Calculated properties

According to PBE0-D3(BJ)//ωB97X-D3(BJ), the gas-phase dissociative ionization e⁻ + MoCl4(thf)2 → MoCl3(thf)2 + Cl⁺ + 2 e⁻ (thf: tetrahydrofuran) (remark: not checked against measurements) has a thermochemical threshold at 0 K of 15.95 eV.
At the r2SCAN level, La-doped, O-deficient Pca2_1 HfO2 with La on 6.25% of cation sites and O vacancies on 1.56% (charge-compensating) plus 3.12% (uncompensated) of the O sites (stress-free, one Hf30La2O61 SQS, homogeneous ferroelectric reversal, oxygen shifting across the cation planes via the Pbcm phase) (remark: the same calculation in r2SCAN+rVV10 missed its lab check; an electronic state is unsure; real films switch at far lower fields) shows an intrinsic Ec from the steepest slope of the path (forward) of 17.1 MV/cm and an intrinsic coercive field from max. dE/dP along the path, backward switching of 18.3 MV/cm.
At the ωB97M-V/SMD//B3LYP-D4 with no outer waters level, the aqueous conversion of [Ge(C6H5O3)(OH)4]⁻ (octahedral, singlet, ligand bound by 1 carbonyl O and 1 phenolic O) to [Ge(C6H5O3)(OH)4]⁻ (trigonal bipyramidal, singlet, ligand bound by 1 phenolic O) (ligand, in any protonation state: maltolate) (remark: not checked against measurements) shows a ΔG°(25 °C) of 8.0 kJ mol⁻¹.
At the PBEsol level, the band of the Si-O stretch of OH bonded to Si (mixed with the motion of the slab's own bonds; the higher in wavenumber of 2 such; one mode per cell) at the reacting site after the step O-H* + SiMe3(NMe2) → O-SiMe3* + HNMe2 on α-quartz SiO2(0001) surface with 9.7 geminal silanols/nm² (A_cell = 1.4 nm²) (remark: such values missed their lab check in r2SCAN+rVV10; the product may have lower forms) shows a harmonic vibrational frequency of 1011 cm-1.
According to HSE06 ΔSCF on r²SCAN+rVV10 geometries, a surface Hf atom (bonded to 5 O and F, and to N of the adsorbate; 3.3 Å below the adsorbate-free surface's top heavy atom) beside intact adsorbed HfCp(NMe2)3 on amorphous HfO2 with 6.7 F per nm² (coverage 0.84 per nm²) (remark: its lab check passed, but had no case like this; one small patch, and a learned potential made the glass; the surface is metastable, as it has a lower form; its calibration, in a metal, may not carry over; less sure for a transition metal in a compound) has a Hf 4f7/2 binding energy (referenced to the vacuum level of the adsorbate-free surface, calibrated to one measured line) of 22.27 eV.
According to HSE06, P on Si's site next to P on Si's site in HfSiO4 (space group I41/amd) (charge -1, spin 1/2, about C1 symmetry, nucleus: O with 1 P at 1.72 Å and 2 Hf at 2.11 to 2.12 Å, 1.72 Å from the atom with the most spin, the lower in isotropic coupling's size of 2 such) (remark: this charge is never the stable one) has an a_iso(¹⁷O) of -45.6 MHz, an anisotropic ¹⁷O hyperfine coupling constant b (A∥ = a + 2b) of -14.3 MHz, a nuclear quadrupole coupling constant of ¹⁷O of -3.82 MHz, a ηQ of 0.50, a N↑ − N↓ in the atom's Voronoi cell of 0.096 electrons and an integrated s spin density inside the atomic PAW sphere of 0.005 electrons.
At the optB88-vdW//rev-vdW-DF2 level, SiCl4* → SiCl3* + Cl* on Si-terminated NbSi2(10-12) with 13.7 Si/nm² preadsorbed (lateral cell area: 1.53 nm²) (remark: the same calculation in rev-vdW-DF2 missed its lab check on clean surfaces' barriers; the layer has a lower arrangement that the search missed; it binds differently on the clean surface) shows a ΔΔE_TS (covered − clean, each vs. gas phase) of -0.22 eV.
At the r²SCAN+rVV10 with HSE06 band edges level, an Ar interstitial (Ar_i) in monoclinic As2Se3 (space group P21/c, no. 14) (under the most favourable growth conditions for the dopant, Δμ_Ar = 0 eV relative to the elemental phase) (remark: a lower state may be missing; the guest may have taken a host atom's site; not converged with the cell's size; not checked against measurements) shows a defect formation energy at the valence band maximum (q = +2) of 1.11 eV.
At the transition-state theory with Eckart tunneling on CCSD(T)//ωB97X-D3(BJ) level, the homogeneous gas-phase protolytic reaction between Sn(CH3)2I2 and HI producing Sn(CH3)I3 and CH4 (remark: the same calculation in ωB97M-V missed its lab check on rates; its basis overbinds saddles with such heavy atoms, so the barrier is probably too low) shows a base-10 logarithm of the limiting high-pressure rate constant k∞ in cm³ molecule⁻¹ s⁻¹ at 100 °C of -30.0, a base-10 logarithm of the limiting high-pressure rate constant k∞ in cm³ molecule⁻¹ s⁻¹ at 200 °C of -26.6, a base-10 logarithm of the limiting high-pressure rate constant k∞ in cm³ molecule⁻¹ s⁻¹ at 300 °C of -24.4 and a base-10 logarithm of the limiting high-pressure rate constant k∞ in cm³ molecule⁻¹ s⁻¹ at 400 °C of -22.8.
At the r2SCAN level, (Ge, Ti)-codoped t-Hf0.5Zr0.5O2 (P42/nmc) with dopants on 3.12% and 3.12% of cation sites, respectively (unstressed, disorder represented by a single Hf15Zr15GeTiO64 quasirandom cell) (remark: the same calculation in r2SCAN+rVV10 missed its lab check) shows a ΔE relative to the polar Pca2_1 phase of 20.1 meV per formula unit.
At the r2SCAN level, a Zn atom (bonded to 4 O; 2.96 Å from the defect) at an O vacancy holding two H (charge +2; as one H on metal and a hydroxyl; the missing O was bonded to 1 In and 2 Zn; nearest metals Zn at 1.7 Å, In at 2.1 Å, Zn at 2.5 Å, In at 3.4 Å and In at 3.5 Å) in non-crystalline In-Zn oxide of metal composition In:Zn = 2:1 (remark: such values missed their lab check; a learned potential made the glass) shows a ⁶⁷Zn NMR quadrupolar coupling parameter C_Q of -26.5 MHz and an asymmetry parameter η of the electric field gradient tensor of 0.23.
According to r²SCAN+rVV10 on rescaled rev-vdW-DF2 geometries, substitutional Zr at the Ru site 4.2 Å below the Al/Ru-terminated RuAl(110) surface (remark: the same calculation in rev-vdW-DF2 missed its lab check on pure metals; the slab may have a lower magnetic state) has an E_f(Zr_Ru) with respect to solid Zr and Ru of 0.33 eV.
According to HSE06, a Br substitutional on O (Br_O) in HfZrO4 (space group P21, no. 4) (ordered alloy, substitution at a 2a site surrounded by 2 zirconium, 1 hafnium and 1 oxygen atoms on average 2.21 Å away, atoms exchanged with the pure elemental phases) (remark: not checked against measurements) has a midgap formation energy of 5.74 eV, a lowest-formation-energy charge state at midgap of 1 e, a defect formation energy at the valence band maximum (q = +1) of 2.87 eV and a defect formation energy at the valence band maximum (q = 0) of 7.87 eV.
According to r²SCAN+rVV10, the reaction Ge-Se + H2 → Ge-H + H-Se of one molecule with one Ge-Se bond in glassy GeSe (at one 2.38 Å bond picked as typical, with the attacked Ge bonded to 2 Se and 2 Ge, and the leaving Se to 2 Ge at an angle of 105° to the bond, at the transition state) (remark: a learned potential made the glass; other bonds change too) has a d(Ge–Se) between the attacked and leaving atoms of 2.67 Å, an internuclear distance r between the target germanium and the molecule's hydrogen atom that attacks it of 2.30 Å, a distance between the attacking H of the molecule and the transferred H of 2.00 Å and an internuclear distance r from the migrating H to the leaving-group Se of 1.48 Å.
According to PBE0-D3(BJ)/SMD//B3LYP-D4, the aqueous cleavage of the Ge-Si bond of Ge(OH)2-Si on an edge of a ten-atom cage cut from silicon and capped with H, as on a (100) face, with Si elsewhere (a cluster model of SiGe) by water (in neat water with 3 additional explicit waters, direct route without adduct formation) (remark: this method missed its lab check; rough, as its top isn't a saddle; ωB97M-V's barriers for Ge and SiGe are far above those from measured etch rates) has a largest free energy barrier at 25 °C measured from the reactants or any preceding minimum of 127.8 kJ mol⁻¹ and a log10 of the per-bond transition state theory rate in s⁻¹ at 25 °C in pure H2O of -9.6.
At the r2SCAN level, F-43m BAs with [Si_B] = 1.1×10²¹ cm⁻³ (3.12% of B sites) (periodic charge-neutral doping, pristine r2SCAN lattice constants, SOC not included) (remark: not checked against measurements) shows a ΔEV on doping (host-core aligned) of -0.048 eV, a fraction of spectral weight preserved at the valence band edge of 99 %, a Si contribution to the valence band maximum of 1.2 %, a CBM shift upon doping, with host-core alignment of -0.114 eV, an unfolded spectral weight of the conduction band minimum of 99 % and a CBM weight on Si of 4.1 %.